First-principles data

When Sn on the Zn site in Cu2ZnGeTe4 (space group I-4) (substituted fraction x = 1/4) is calculated with MACE-MPA-0 (machine-learned potential), the substitution energy E_sub is 0.89 eV.
We ran r²SCAN on B substituting for C in LaRu2Zn2C (space group P4/mmm) (1 in 4) and found that its substitution energy E_sub is -0.49 eV.
When Sb on the Te site in Mg3Se2Te (space group Cc) (substituted fraction x = 1/8) is calculated with BEEF-vdW (remark: doubtful: it includes the strain energy of another functional's geometry), the substitution energy E_sub is 2.37 eV.
We ran r²SCAN on Pd substituting for Au (next to 4 Al and 9 Au) in Au7Al5 (space group C2/m) (1 in 21) and found that its substitution energy E_sub is -0.92 eV.
We ran PET-MAD-S 1.6 (machine-learned potential) on S on the Te site in hexagonal palladium monotelluride (substituted fraction x = 1/16) and found that its substitution energy E_sub is 0.56 eV.
We ran SG4 on Au substituting for Pd in L12 PdCu3 (space group Pm-3m) (1 in 8) and found that its substitution energy E_sub is 0.04 eV.
We ran PBEsol on Pt on the Pd site in PdCu6Zn (space group P-6m2) (substituted fraction x = 1/6) and found that its substitution energy E_sub is -0.18 eV.
We ran r²SCAN on Pb on the Fe site (site 2 of 2) in triiron tetraoxide (space group Amm2) (substituted fraction x = 1/18) and found that its substitution energy E_sub is 2.84 eV.
When As on the Al site (11-fold site) in δ-Pd2Al3 (space group P-3m1) (substituted fraction x = 1/27) is calculated with PET-OMat-S (machine-learned potential), the substitution energy E_sub is 1.15 eV.
When C on the As site in Fr3Cu3As2 (space group R-3m) (substituted fraction x = 1/8) is calculated with LDA (remark: doubtful: it includes the strain energy of another functional's geometry), the substitution energy E_sub is 3.52 eV.
We ran N12 on Bi on the Zr site in Zr3O (space group R-3c) (substituted fraction x = 1/24) (remark: doubtful: it includes the strain energy of another functional's geometry) and found that its substitution energy E_sub is 1.01 eV.
When Ca on the Ba site (site 1 of 2) in 4H-barium ruthenium trioxide (space group P63/mmc) (substituted fraction x = 1/8) is calculated with PBEsol, the substitution energy E_sub is 0.78 eV.